Computed values

HfO2 (Pca21), C on O's site next to a vacancy of O, charge -4, at a 3-fold site of O, C1 symmetry, local vibrational mode: the only one, mainly a stretch of Hf-C; HSE06 at r2SCAN's lattice (remark: its lab check passed, but had no case like this); ν_harm 847 cm^-1
adsorbate-free Ru(0001), band of the symmetric C-H stretch of CH2 bonded to C and three Ru (one mode per cell) at the reacting site after the step ZnEt2 → ZnEt* + Et*, simulation cell of 1.0 nm²; r2SCAN+rVV10 (remark: such values missed their lab check in r2SCAN+rVV10; the product may have lower forms); ν̃_harm 2373 cm^-1; harmonic frequency with H replaced by D 1723 cm^-1
amorphous Al2O3 with 7.2 OH per nm², band of the bend of OH bonded to two Al (the 4th highest in wavenumber of 4 such; one mode per cell) at the reacting site after the step O-H* + HfCl4 → O-HfCl3* + HCl, 1.1 nm² cell; r2SCAN+rVV10 (remark: such values missed their lab check in r2SCAN+rVV10; one small patch, and a learned potential made the glass; other bonds also changed, which the equation doesn't show; the product may have lower forms); ν̃_harm 748 cm^-1; harmonic frequency with H replaced by D 567 cm^-1
OH-terminated Si(111) (one OH per surface Si atom), band of the Si-O stretch of OH bonded to Si (5 modes per cell) at the reacting site before the step O-H* + MoO2Cl2 → O-MoO2Cl* + HCl, simulation cell of 1.2 nm²; r2SCAN+rVV10 (remark: an idealized termination); intensity-weighted band center in the harmonic approximation 834 cm^-1; harmonic frequency with H replaced by D 834 cm^-1
α-cristobalite SiO2(101) slab bearing 4.9 single silanols (≡Si-OH) per square nanometer of surface, band of the O-H stretch of hydrogen-bonded OH bonded to Hf and Si (one mode per cell) at the reacting site before the step O-HfCl3* + H2O2 → O-HfCl2(OOH)* + HCl (earlier: HfCl4 binds at O-H and loses Cl as HCl), simulation cell of 1.6 nm²; r2SCAN+rVV10 (remark: such values missed their lab check in r2SCAN+rVV10); ν̃_harm 3537 cm^-1; harmonic frequency with H replaced by D 2576 cm^-1
gallium monoarsenide, Mg(Ga)–N(As) pair, charge -1, C3v symmetry, local vibrational mode: the highest of 3, 2-fold degenerate; PBEsol at r2SCAN's lattice; harmonic wavenumber for a supercell of 64 lattice sites with single-k-point sampling 476 cm^-1
aluminium nitride, B(Al)–Si(Al) pair, charge -1, C1 symmetry, local vibrational mode: the 3rd highest of 4, mostly of atoms other than the defect's Si and B, in a phonon gap; DFT-r2SCAN (remark: its lab check passed, but had no case like this); ν_harm 599 cm^-1; harmonic wavenumber ν̃ after ¹¹B → ¹⁰B isotope substitution of the defect boron atom 600 cm^-1
2H-WSe2 (P63/mmc), Mo on W's site next to P on Se's site, 2H polytype, at the measured lattice, charge -1, Cs symmetry, local vibrational mode: the 4th highest of 4, mostly of atoms other than the defect's P; DFT-r2SCAN (remark: may lie within the host's longitudinal optical band); ν_harm 319 cm^-1
amorphous Si3N4 with 4.3 NH2/nm² and 4.3 NH/nm², band of the rock of CH3 bonded to N (the 4th highest in wavenumber of 4 such; 5 modes per cell) at the reacting site after the step N-H* + Hf(NMe2)4 → N-Hf(NMe2)3* + HNMe2, simulation cell of 1.2 nm²; rev-vdW-DF2 (remark: such values missed their lab check in r2SCAN+rVV10; one small patch, and a learned potential made the glass; the product may have lower forms); intensity-weighted band center in the harmonic approximation 1057 cm^-1
gallium monophosphide, O(P)–Si(Ga) pair, charge 0, Cs symmetry, local vibrational mode: the 2nd highest of 6, an asymmetric P-Si-P stretch; HSE06 at r2SCAN's lattice; harmonic wavenumber for a supercell of 64 lattice sites with single-k-point sampling 501 cm^-1
4H-carborundum, Si(C)–N(i) pair, 4H polytype, charge +1, C1 symmetry, local vibrational mode: the highest of 5; HSE06 at r2SCAN's lattice; ν_harm 1137 cm^-1
OH-terminated amorphous InGaZnO4 (6.9 OH nm⁻²), band of the O-H stretch of OH bonded to Ga and Mo (one mode per cell) at the reacting site after the step O-H* + MoO2Cl2 → O-MoO2Cl* + HCl, simulation cell of 1.2 nm²; rev-vdW-DF2 (remark: such values missed their lab check in r2SCAN+rVV10; one small patch, and a learned potential made the glass; the product may have lower forms); ν̃_harm 3657 cm^-1
adsorbate-free Mo(110), band of the symmetric Mo-N stretch of NH2 bonded to two Mo (one mode per cell) at the reacting site after the step NH3 → NH2* + H* (NH3 dissociates at a bond to H), simulation cell of 1.1 nm²; r2SCAN+rVV10 (remark: such values missed their lab check in r2SCAN+rVV10; the product may have lower forms); ν̃_harm 522 cm^-1; harmonic frequency with H replaced by D 494 cm^-1
2H-molybdenum(IV) sulfide (P63/mmc, hexagonal), N(S)–O(S) pair, 2H polytype, at the measured lattice, charge -1, C3v symmetry, local vibrational mode: the 3rd highest of 3, shared by the defect's N and O; DFT-HSE06; ν_harm 548 cm^-1